We ran vdW-DF3-opt2 on Zr4C3O (space group Cmmm) and found that its density of states within about 0.4 eV of the Fermi level is 0.264 states/eV per atom.

When Bi_As in Ca2Rh2As (space group P-1, no. 2) (1/6 substitution) is calculated with OFR2, the density of states within about 0.4 eV of the Fermi level is 0.395 states/eV per atom.

When Pt_Ru in TaRuCu (space group I4mm, no. 107) (1/9 substitution) is calculated with DFT-LDA, the density of states within about 0.4 eV of the Fermi level is 0.656 states/eV per atom.

When H_i[0] in SrMg2Pd (space group Cmcm, no. 63) (32-atom supercell) is calculated with DFT (PBEsol), the density of states within about 0.4 eV of the Fermi level is 0.526 states/eV per atom.

We ran hybrid DFT (HSE06) on HfTa2VC3 (space group R3m, no. 160) and found that its density of states within about 0.4 eV of the Fermi level is 0.421 states/eV per atom.

We ran r2SCAN+D4 on Ca_i[0] in Ca6Mg2N (space group Fm-3m, no. 225) (36-atom supercell) and found that its density of states within about 0.4 eV of the Fermi level is 0.730 states/eV per atom.

When TaTi5In2 (space group I4/mmm) is calculated with SG4, the density of states within about 0.4 eV of the Fermi level is 1.296 states/eV per atom and the energy of mixing from Ti3In and Ta3In in the P4/mmm structure is -48.31 meV/atom.

We ran BLYP on Pd6InSb (space group P-6m2, no. 187) and found that its density of states within about 0.4 eV of the Fermi level is 0.432 states/eV per atom.

When Al_Ga[0] (site 3 of 4) in Ga2AlN2As (space group Pm, no. 6) (24-atom supercell) is calculated with hybrid DFT (HSE06), the density of states within about 0.4 eV of the Fermi level is 0.050 states/eV per atom.

We ran rev-vdW-DF2 on Mo_W[0] in NbW2Mo5 (space group I4/mmm, no. 139) (32-atom supercell) and found that its density of states within about 0.4 eV of the Fermi level is 0.515 states/eV per atom.

We ran hybrid DFT (HSE06) on V_O[0] (2-fold site) in FeBiO4 (space group I41md, no. 109) (36-atom supercell) (remark: doubtful: the cells may be in different spin or electronic states, so their differences needn't come from the stated change) and found that its density of states within about 0.4 eV of the Fermi level is 0.048 states/eV per atom, its spin polarisation near the Fermi level is -64.20 %, its net spin moment of the cell is 20.04 μB and its largest spin moment on one atom is 3.914 μB.

When Ni13Au3 (space group Amm2, no. 38) is calculated with DFT-LDA, the density of states within about 0.4 eV of the Fermi level is 1.544 states/eV per atom and the largest spin moment on one atom is 0.617 μB.

We ran hybrid DFT (HSE06) on Cd_Al (site 1 of 5) in MgLa2Al7 (space group P-4m2, no. 115) (1/28 substitution) and found that its density of states within about 0.4 eV of the Fermi level is 0.384 states/eV per atom.

We ran DFT (r2SCAN) on Ca substituting for Y (next to 12 Ir, 1 Y and 3 Zr) in Y3ZrIr8 (space group Cm) (1 in 9) and found that its density of states within about 0.4 eV of the Fermi level is 0.685 states/eV per atom.

When ZrCo2P2 (space group Fmmm, no. 69) is calculated with DFT (r2SCAN), the density of states within about 0.4 eV of the Fermi level is 0.349 states/eV per atom, the spin polarisation near the Fermi level is -9.75 % and the largest spin moment on one atom is 0.692 μB.

When a neutral Ga-on-Hf antisite (next to 10 Cu, 2 Ga and 2 Hf) in Hf2Cu3Ga (space group Fmmm) (36-atom cell) is calculated with DFT (PBEsol), the density of states within about 0.4 eV of the Fermi level is 0.615 states/eV per atom.

When Fe5Co3Pt8 (space group Pm, no. 6) is calculated with DFT (PBEsol), the density of states within about 0.4 eV of the Fermi level is 0.881 states/eV per atom, the spin polarisation near the Fermi level is -43.46 % and the largest spin moment on one atom is 3.016 μB.

We ran r2SCAN+D3(BJ)-ATM on a neutral Mo-on-W antisite (14-fold site) in TaW2Mo (space group P4mm) (32-atom cell) and found that its density of states within about 0.4 eV of the Fermi level is 0.417 states/eV per atom.

When Sn_Pb in SrYPb6 (space group Fm-3m, no. 225) (1/24 substitution) is calculated with DFT (PBEsol) (remark: doubtful), the density of states within about 0.4 eV of the Fermi level is 0.445 states/eV per atom.

We ran DFT (r2SCAN) on Fe substituting for Mn in MnCuZn6 (space group P4/mmm) (1 in 4) and found that its density of states within about 0.4 eV of the Fermi level is 0.287 states/eV per atom, its spin polarisation near the Fermi level is -31.22 %, its net spin moment of the cell is 12.95 μB and its largest spin moment on one atom is 3.688 μB.

We ran DFT (r2SCAN) on Ti5Ni4Pd2Al (space group Imm2, no. 44) and found that its density of states within about 0.4 eV of the Fermi level is 0.842 states/eV per atom, its spin polarisation near the Fermi level is 9.74 %, its largest spin moment on one atom is 0.752 μB and its energy of mixing from Ti5Ni6Al and Ti5Pd6Al in the Immm structure is 7.941 meV/atom.

We ran DFT (r2SCAN) on Mn_Cu in Sr2IrCuO6 (space group I4/m, no. 87) (1/5 substitution) (remark: not the ground state) and found that its density of states within about 0.4 eV of the Fermi level is 0.194 states/eV per atom, its spin polarisation near the Fermi level is -53.81 %, its net spin moment of the cell is 21.5 μB and its largest spin moment on one atom is 3.209 μB.

We ran hybrid DFT (HSE06) on HfTi5Nb2N8 (space group I4/mmm, no. 139) and found that its density of states within about 0.4 eV of the Fermi level is 0.365 states/eV per atom.

We ran DFT (r2SCAN) on Mn_Li in Li2OsCl6 (space group R-3, no. 148) (1/8 substitution) and found that its density of states within about 0.4 eV of the Fermi level is 0.302 states/eV per atom, its spin polarisation near the Fermi level is -94.04 %, its net spin moment of the cell is 12 μB and its largest spin moment on one atom is 4.552 μB.

When V_Pd[0] (13-fold site) in Hf3TiPd2 (space group P4mm, no. 99) (24-atom supercell) is calculated with vdW-DF, the density of states within about 0.4 eV of the Fermi level is 0.800 states/eV per atom.

We ran optB86b-vdW on a neutral Li interstitial in GaB4P5 (space group R3m) (30-atom cell) and found that its density of states within about 0.4 eV of the Fermi level is 0.144 states/eV per atom.

We ran r2SCAN+rVV10 on Mg3TiRh4 (space group R-3m, no. 166) and found that its density of states within about 0.4 eV of the Fermi level is 0.385 states/eV per atom.

We ran r2SCAN+rVV10 on Co3AgPd2Sb6 (space group R-3, no. 148) and found that its density of states within about 0.4 eV of the Fermi level is 0.581 states/eV per atom and its energy of mixing from CoPdSb2 and CoAgSb2 in the P-3m1 structure is 8.476 meV/atom.

We ran optB88-vdW on La4CuZn (space group P4/mmm) and found that its density of states within about 0.4 eV of the Fermi level is 1.317 states/eV per atom.

When v_V[0] in Ti4TaV3C4 (space group R3m, no. 160) (24-atom supercell) is calculated with r2SCAN+SOC, the density of states within about 0.4 eV of the Fermi level is 0.652 states/eV per atom.

We ran TM on HfZr2B6 (space group P6/mmm, no. 191) and found that its density of states within about 0.4 eV of the Fermi level is 0.098 states/eV per atom.

We ran BEEF-vdW on Ba3Sc2ZrO9 (space group P-3m1) and found that its density of states within about 0.4 eV of the Fermi level is 0.839 states/eV per atom.